First-principles data

luzonite Ga₃AlAs₄, W_Ga, an ordered alloy, in the growth that favours it most, with chemical potentials relative to the elements of 0 eV for W and -0.75 eV for Ga by r2SCAN with HSE06 band edges (remark: the defect may not keep this charge in a larger cell; not checked against measurements) -> formation energy (charge -2, Fermi level at VBM) 6.57 eV
silicon carbodiimide nitride (Aea2), Sb_C, with the pure elements as reservoirs by HSE06 (remark: not checked against measurements) -> formation energy (charge -3, Fermi level at VBM) 16.08 eV
rutile magnesium fluoride, Bi_Mg, in the growth that favours it most, with chemical potentials relative to the elements of 0 eV for Bi and -4.55 eV for Mg by r2SCAN with HSE06 band edges (remark: not checked against measurements) -> formation energy (charge +1, Fermi level at VBM) -3.38 eV, formation energy (charge 0, Fermi level at VBM) 3.45 eV, formation energy (charge -1, Fermi level at VBM) 11.66 eV, formation energy (charge -2, Fermi level at VBM) 20.35 eV, defect formation energy at mid-gap 1.35 eV
α-beryllium oxide, Pdᵢ, in the growth that favours it most, with chemical potentials relative to the elements of 0 eV for Pd by r2SCAN with HSE06 band edges (remark: a lower state may be missing; an unsure finite-size correction; not checked against measurements) -> formation energy (charge +4, Fermi level at VBM) 1.12 eV, formation energy (charge +3, Fermi level at VBM) 2.28 eV, formation energy (charge +2, Fermi level at VBM) 3.93 eV, formation energy (charge -3, Fermi level at VBM) 35.31 eV, formation energy (charge -4, Fermi level at VBM) 44.28 eV